Simulation summary

[PBE] CaPd₂As₂ (#139): density of states within about 0.2 eV of the Fermi energy = 0.384 states/eV per atom, Drude ħω_p (rms average over x, y and z) = 4.828 eV, ħω_p,ab = 4.236 eV, c-axis Drude plasma frequency = 5.834 eV, orientation-averaged ρλ product = 14.59 10⁻¹⁶ Ω m², ab-plane ρ × λ = 18.16 10⁻¹⁶ Ω m²
[PBE] V2WNb2C5 (R-3m): density of states within about 0.2 eV of the Fermi energy = 0.511 states/eV per atom
[PBEsol] MoPt (#221) (remark: doubtful): density of states within about 0.2 eV of the Fermi energy = 1.657 states/eV per atom
[LDA] GeBi₂S₄ (#166), on the lattice of GeBi2Se4: density of states within about 0.2 eV of the Fermi energy = 0.554 states/eV per atom
[rVV10] Sn₅C₄Ge (#156) (remark: doubtful): density of states within about 0.2 eV of the Fermi energy = 0.247 states/eV per atom
[PBE] fcc Ta: density of states within about 0.2 eV of the Fermi energy = 1.226 states/eV per atom, average Fermi velocity = 5.549 10⁵ m/s, E − E_bcc = 238.2 meV atom⁻¹
[GFN1-xTB (tight binding)] SnGe9 (R3m), -3.6% uniaxial strain along [1-100] (remark: doubtful: the k-mesh, or the interpolation on it, may be too coarse): density of states within about 0.2 eV of the Fermi energy = 0.075 states/eV per atom
[PBEsol] rock-salt LaSe: density of states within about 0.2 eV of the Fermi energy = 0.596 states/eV per atom, average Fermi velocity = 6.856 10⁵ m/s, isotropic shear modulus μ (Hill approximation) = 34.52 GPa, VRH-averaged elastic modulus E = 90.24 GPa, second-order elastic constant C11 = 195.6 GPa, second-order elastic constant C12 = 19.12 GPa
[WC] SiSn (#221) (remark: doubtful): density of states within about 0.2 eV of the Fermi energy = 0.535 states/eV per atom
[PBEsol] Hf₃Zr₂N₅ (#12), +3% biaxial strain in the (001) plane: density of states within about 0.2 eV of the Fermi energy = 0.336 states/eV per atom
[PBEsol] Bi (P63/mmc): density of states within about 0.2 eV of the Fermi energy = 0.666 states/eV per atom, average Fermi velocity = 11.03 10⁵ m/s, relative energy vs. the Pmma polymorph = 60.76 meV atom⁻¹
[vdW-DF-cx] Au₂Ag₃In₃ (#25): density of states within about 0.2 eV of the Fermi energy = 0.258 states/eV per atom
[LDA] Zr₂CoCu (#6), -1.5% uniaxial strain along [001]: density of states within about 0.2 eV of the Fermi energy = 0.878 states/eV per atom, average Fermi velocity = 2.318 10⁵ m/s
[SCAN] MgAl2CGe (P3m1): density of states within about 0.2 eV of the Fermi energy = 0.134 states/eV per atom
[PBE] VCoNiSi₆ (#107): density of states within about 0.2 eV of the Fermi energy = 0.304 states/eV per atom
[PBE] VGeO₄ (#65), on the lattice of MnGeO4: density of states within about 0.2 eV of the Fermi energy = 0.490 states/eV per atom, spin polarization around the Fermi energy = 95.33 %, maximum local spin moment = 0.780 μB
[r2SCAN+rVV10] ZrPdSe4 (P2/m), +2.4% uniaxial strain along [001], other dimensions held: density of states within about 0.2 eV of the Fermi energy = 0.192 states/eV per atom
[LDA] 1T-PtTe₂, -1% biaxial strain in the (10-10) plane: density of states within about 0.2 eV of the Fermi energy = 0.437 states/eV per atom
[PBE] Hf₂NbN₃ (#139) (remark: doubtful): density of states within about 0.2 eV of the Fermi energy = 0.368 states/eV per atom
[PW91] Ga (#64), +1% uniaxial strain along [010]: density of states within about 0.2 eV of the Fermi energy = 0.211 states/eV per atom, average Fermi velocity = 7.953 10⁵ m/s
[r2SCAN] GeCSi₆ (#8), -2.4% biaxial strain in the (100) plane: density of states within about 0.2 eV of the Fermi energy = 0.083 states/eV per atom, strain energy = 15.34 meV atom⁻¹, average in-plane stress (tensile positive) = -5.748 GPa
[PBE] SnGe₄ (#119): density of states within about 0.2 eV of the Fermi energy = 0.065 states/eV per atom
[PBE] Fe₂Pt₃MnNi₂ (#25) (remark: not the ground state): density of states within about 0.2 eV of the Fermi energy = 0.898 states/eV per atom, spin polarization around the Fermi energy = -46.52 %, maximum local spin moment = 3.273 μB
[PBE] TaAg₃ (#221): density of states within about 0.2 eV of the Fermi energy = 1.857 states/eV per atom, average Fermi velocity = 2.151 10⁵ m/s, second-order elastic constant C11 = 122.2 GPa, second-order elastic constant C12 = 121.9 GPa, second-order elastic constant C44 = 47.95 GPa